When Li substituting for Zn (site 3 of 3) in Mg3Zn3S5Se (space group P3m1) (1 in 9) is calculated with PBEsol, the a is 3.901 Å, the unit-cell edge length c is 19.45 Å, the mean distance between the dopant and its 4 nearest neighbours is 2.450 Å and the relative change in volume per atom is -0.090 %.
When B_Si (site 2 of 2) in coesite (SiO₂) (1/8 substitution) is calculated with PBEsol, the a is 7.093 Å, the lattice parameter b is 12.31 Å, the unit-cell edge length c is 7.084 Å, the mean distance between the dopant and its 4 nearest neighbours is 1.460 Å and the relative change in volume per atom is -3.386 %.